Simulation summary

rVV10 gives Bi1 Ca2 Nb1 O6 (Pmm2) an effective mass of electrons of 2.06 mₑ.
DFT-LDA predicts that theta-Al2O3 (uniaxial strain ε = -1.6% along [010]) has an effective mass of electrons of 0.40 mₑ.
DFT (PBE) gives Al3 N4 Y1 (C2/m) (at the lattice parameters of YSc3N4) an effective mass of electrons of 0.16 mₑ.
DFT (PBEsol) predicts that Cl8 Hf3 Na2 (R3m) ((11-20) in-plane biaxial strain of +1.5%) (remark: doubtful: the gap is so narrow that the bands may be inverted) has an effective mass of electrons of 0.85 mₑ.
DFT (PBEsol) predicts that Ga3 In1 O6 (Cm) (at 9 GPa) has an effective mass of electrons of 0.22 mₑ.
r2SCAN+rVV10 predicts that barium monoferrite (BaFe2S4) (I4/m) (+0.8% biaxial strain in the (001) plane) (remark: doubtful) has an effective mass of electrons of 3.08 mₑ.
LDA (VWN) predicts that 2H-WS2 (P63/mmc) has an effective mass of electrons of 0.56 mₑ.
r2SCAN meta-GGA predicts that Al4 As3 P1 (P-43m) has an effective mass of electrons of 0.30 mₑ.
DFT (PBEsol) predicts that Ge1 O6 Sr1 Ti2 (P4/mmm) (at 6 GPa) (remark: doubtful) has an effective mass of electrons of 0.56 mₑ.
rev-vdW-DF2 predicts that Mo2 S3 Se1 (P3m1) (+1.6% biaxial (0001) strain at constant perpendicular cell length) has an effective mass of electrons of 0.62 mₑ.
vdW-DF-C09 gives Ge2 Lu1 O6 Ta1 (Fm-3m) an effective mass of electrons of 0.27 mₑ.
PBEsol+D3(BJ)-ATM predicts that Ca2H3PO6 (P-62m) has an effective mass of electrons of 0.53 mₑ.
DFT (PBEsol) predicts that Cd5ZnS5Se (P3m1) has an effective mass of electrons of 0.11 mₑ.
revTPSS predicts that MgGeN2 (P21/c) (-2% biaxial strain in the (010) plane) has an effective mass of electrons of 0.24 mₑ.
AM05 predicts that Ca1 F2 (Fm-3m) ((111) in-plane biaxial strain of -1%) has an effective mass of electrons of 0.55 mₑ.
DFT (PBEsol) gives N2 O1 Ti2 (Cmc21) an effective mass of electrons of 0.91 mₑ.
DFT (PBEsol) predicts that tetragonal rutile SnO2 (at 8 GPa) has an effective mass of electrons of 0.20 mₑ. In the lab, SnO2 (P42/mnm) at ambient pressure shows an electron mass of 0.3 m_e (density-of-states).
DFT (PBE) predicts that Br8 Hf1 Zr1 (P2) (at the lattice parameters of HfZrCl8) has an effective mass of electrons of 1.55 mₑ.
DFT-LDA gives Bi1 Se4 Ta1 (I41/a) an effective mass of electrons of 0.61 mₑ.
DFT (PBEsol) predicts that Ca2TiPtO6 (C2/m) (+0.5% biaxial strain in the (010) plane) has an effective mass of electrons of 0.82 mₑ.
DFT (PBEsol) predicts that Al2 Lu1 O6 Y1 (P-3m1) (uniaxial strain ε = +2.4% along [0001]) has an effective mass of electrons of 0.38 mₑ.
DFT (PBEsol) gives GaBAl2N4 (P3m1) an effective mass of electrons of 0.38 mₑ.
LAK gives P4 Zn1 (P41212) (uniaxial strain ε = +2.4% along [100]) (remark: doubtful) an effective mass of electrons of 0.66 mₑ.
r2SCAN meta-GGA gives Al1 La2 Lu1 O6 (C2/m) (ε = +1.6% along [001], all other strain components zero) an effective mass of electrons of 1.12 mₑ.
r2SCAN meta-GGA gives vacancy-ordered double perovskite Rb2SnBr6 (Fm-3m) (-2.25% biaxial strain in the (001) plane) an effective mass of electrons of 0.35 mₑ.
r2SCAN meta-GGA gives As1 I3 (R-3) (at 0.5 GPa) an effective mass of electrons of 0.57 mₑ.
DFT-LDA predicts that Al1 Ga1 In3 N5 (R3m) has an effective mass of electrons of 0.08 mₑ.
DFT (PBE) gives Cd1 Mg1 S3 Zn1 (P3m1) ((0001) in-plane biaxial strain of -1.2%) an effective mass of electrons of 0.19 mₑ.
DFT (PBEsol) gives La1 Nb1 O4 (P-4m2) (remark: doubtful) an effective mass of electrons of 0.65 mₑ.
PBEsol+D3 predicts that MgZnBr4 (P2/m) has an effective mass of electrons of 0.33 mₑ.
DFT (PBE) gives Cd1 Cu4 Mg1 Se8 Si2 (Pm) an effective mass of electrons of 0.11 mₑ.
DFT (PBEsol) gives Mg1 Se2 Zn1 (Cm) an effective mass of electrons of 0.14 mₑ.